First-principles data

With r2SCAN meta-GGA, we obtain for a Ti-on-Hf substitution (TiHf) in HfZrO4 (HZO) [Pc, no. 7] (M_tot = 2 μ_B at q = +2, M_tot = 1 μ_B at q = +1) (remark: the same atoms are lower as another defect; one charge would lose its carrier to a band; from an extrapolated curve; such values missed their lab check) a relaxation energy in charge state +2, from the equilibrium geometry of charge state +1 of 0.84 eV and a Huang-Rhys parameter for charge state +2, from the relaxed geometry of charge state +1 of 23.
Calculations on intergranular diffusion of Co along the Σ5 (210)[001] symmetrical tilt boundary in fcc Cu with RPBE (remark: the same calculation in r2SCAN missed its lab check) yield a Co_Cu–V_Cu pair migration barrier along [001] of 0.33 eV, a Co_Cu–V_Cu pair migration barrier along [1-20] of 0.33 eV, an activation energy for migration of the Co interstitial or interstitialcy along [001] of 0.51 eV and an activation energy for migration of the Co interstitial or interstitialcy along [1-20] of 0.75 eV.
Calculations on C on Si's site next to Ti on Si's site in β-Si3N4 [P63/m] (net spin 1 μB at charge +1 and 0 μB at charge 0, in a metastable form at charge 0) with HSE06 hybrid DFT (remark: such values missed their lab check) yield an emission FWHM at 0 K for electron capture in charge state +1 of 0.63 eV.
With r²SCAN+rVV10, we obtain for individual Cd atom on a free-standing 1H-WSe2 monolayer in which O occupies one Se site of the upper Se plane (at the first-order saddle point of the penetration path) a vertical displacement from the sheet midplane, upward positive of -1.61 Å, a Bader charge of Cd of 0.61 e, a Hirshfeld moment on Cd of 0.09 μ_B, a net magnetic moment (spin) of 0.0 μ_B, a nearest-neighbour Cd–Se distance of 2.36 Å and a nearest-neighbour Cd–W distance of 2.69 Å.
With r²SCAN+rVV10, we obtain for a free-standing ZrO2 slab (parent phase: monoclinic P21/c, orientation: (-111), cation layers: 6) (with 2 H2O taken up on each face, doped with 1 Ge for Zr per 44 Å² cell, dopants in the outermost cation layer) (remark: this method missed its lab check) a ΔE_seg(Ge) relative to the middle of the film, < 0 if favorable of -0.653 eV per Ge.
Calculations on SiF3N(CH3)2* → N(CH3)2* + SiF3* on Si/Ti-terminated Ti5Si3(0001) with harmonic transition-state theory on RPBE//rev-vdW-DF2 (remark: the program warned about an electronic state) yield a base-10 logarithm of the forward reaction rate constant in s⁻¹ at 200 °C of 8.1, a base-10 logarithm of the forward reaction rate constant in s⁻¹ at 300 °C of 9.0, a base-10 logarithm of the forward reaction rate constant in s⁻¹ at 400 °C of 9.7, a log10 of the reverse rate coefficient in s⁻¹ per surface site at 300 °C, for unit coverages of the reacting species of 3.9 and a log10 of the reactive sticking probability at 300 °C of -4.3.
Calculations on an O atom (bonded to 1 Si at 1.63 Å and 2 Zr at 2.17 to 2.33 Å; 4.8 Å from the defect's centre; 0.1 Å into the amorphous ZrO2 from the interface) at an O vacancy (charge +2; 2.8 Å into the amorphous ZrO2 from the interface) in a stack of amorphous ZrO2 on amorphous SiO2 with r²SCAN ΔSCF on HSE06 geometries (remark: atoms' shifts narrowly missed their lab check; one small model of the interface; includes a wider rearrangement of the stack; atoms move off their sites) yield an O 1s core-level shift with respect to the mean binding energy in the interior of a-ZrO2 without the defect of 1.24 eV.
Calculations on an O atom (neighbours Ga at 1.87 Å (which has 5 O), Zn at 1.89 Å (4 O), Zn at 1.91 Å (4 O)) in a-GaZnO (Ga:Zn = 2:1) (non-defective cell, melt-quench realization 5, spectrum broadened by 1 eV, photon energies calibrated using the experimental ZnO peak) with r²SCAN with half a core hole (remark: not checked against measurements; a learned potential made the glass) yield an O K-edge XAS peak cross-section (1st of 5 peaks) of 1.09 Mb, a σ_abs at O K-edge peak 2 of 5 of 1.04 Mb, a photoabsorption cross-section σ at the 3rd of 5 O K-edge peaks of 0.68 Mb, a maximum cross-section of the 4th of 5 peaks in the O K-edge absorption spectrum of 0.54 Mb and a maximum cross-section of the 5th of 5 peaks in the O K-edge absorption spectrum of 0.46 Mb.
Calculations on vacancy-mediated Sn diffusion in RhAl (rhodium aluminide) [Pm-3m, no. 221] (occupying the Al lattice site, associated with a missing Al atom) with RPBE on r²SCAN geometries (remark: not checked against measurements; activation energies built on it missed their lab check) yield a 3D migration barrier of 2.01 eV and an E_saddle,max (solute hops) − E_min (solute–vacancy pair) of 2.01 eV.
With LAK on r²SCAN geometries, we obtain for an O atom (bonded to 4 In; 3.98 Å from the defect) at interstitial H (charge -1; as a hydroxyl; nearest metals Zn at 2.4 Å, In at 2.6 Å, In at 2.7 Å, Zn at 2.8 Å and In at 2.9 Å) in a-InZnO (In:Zn = 2:1) (remark: such values missed their lab check; a learned potential made the glass; it may ionize in a larger cell; metals trap two of the electrons, and in HSE06 such forms are almost never as stable as charge +1; includes a lasting rearrangement of the glass) a ¹⁷O C_Q of 1.80 MHz.
With ωB97X-D3(BJ), we obtain for gaseous PdCpH⁻ (doublet, anion of: (cyclopentadienyl)hydridopalladium) a net atomic charge of palladium in the Hirshfeld scheme of 0.24 e, a q_Hirshfeld(Cp) of -0.90 e, a partial charge (Hirshfeld) of the lone H on central Pd of -0.34 e, a Hirshfeld Nα − Nβ for the Pd atom of 0.78, a Hirshfeld spin population on the Cp ligand of 0.14 and a Hirshfeld spin on the terminal H bound directly to the central Pd of 0.09.
Calculations on a Zn atom (bonded to 4 O; 3.61 Å from the defect) at an O vacancy (charge 0; the missing O was bonded to 1 Ga and 3 Zn; nearest metals Ga at 1.4 Å, Zn at 2.0 Å, Zn at 2.4 Å, Zn at 2.5 Å and Ga at 3.4 Å) in a-GaZnO (Ga:Zn = 1:2) with LAK on r²SCAN geometries (remark: such values missed their lab check; a learned potential made the glass; includes a lasting rearrangement of the glass) yield a ⁶⁷Zn quadrupole coupling constant (C_Q) of 4.9 MHz.
With DLPNO-CCSD(T)/CBS//B3LYP-D4 plus ωB97M-V/SMD solvation, we obtain for Si–H bond cleavage by water, assisted by aqueous NH3, in Si(SiH3)2(OH)-H (a cluster model of Si) (3 additional explicit waters, etchant concentration 1 mol/L, associative mechanism, alternative to the lowest-energy path located) (remark: this method missed its lab check) a largest free energy barrier at 25 °C measured from the reactants or any preceding minimum of 87.1 kJ mol⁻¹.
Calculations on the aqueous reaction Si(NH2)(OH)2-NH2 + H3PO4 + H3O⁺ (Si–N cleavage, silicon nitride cluster model) (associative route in 1 M pre-associated etchant with 3 extra explicit solvent waters) with ωB97M-V/C-PCM//B3LYP-D4 (remark: this method missed its lab check; the change with temperature is unreliable; ωB97M-V's Si-N barriers are far below those from measured etch rates) yield a log10(k_Eyring/s⁻¹) per bond at 80 °C with 1 mol/L pre-associated etchant of 8.8 and a log10(k_Eyring/s⁻¹) per bond at 160 °C with 1 mol/L pre-associated etchant of 9.8.
With HSE06 on r²SCAN geometries, we obtain for an In atom (bonded to 5 O at 2.08 to 2.25 Å) in amorphous In-Ga oxide (In:Ga = 3:1) (defect-free, quenched sample 7) (remark: such values missed their lab check, which had only other elements; a learned potential made the glass) a nuclear quadrupole interaction constant C_Q(¹¹⁵In) of 330 MHz.
With r²SCAN molecular dynamics, we obtain for a primary Ga recoil in GaN (gallium nitride) [P6_3mc, no. 186] (wz, primary knock-on atom with 4 N neighbours, 192 atoms, T = 0 K, launched along [-0.52 1 -0.48 0.13], 41° off a bond, passing 0.5 Å from the Ga atom 3.2 Å downrange, one run at E_PKA = 46.9 eV) a recoil atom displacement after 5.93 fs of 0.67 Å, a recoil atom displacement after 7.94 fs of 0.88 Å, a recoil atom displacement after 12.11 fs of 1.30 Å, a recoil atom displacement after 17.77 fs of 1.81 Å, a recoil atom displacement after 26.19 fs of 2.29 Å and a recoil atom displacement after 39.23 fs of 2.65 Å.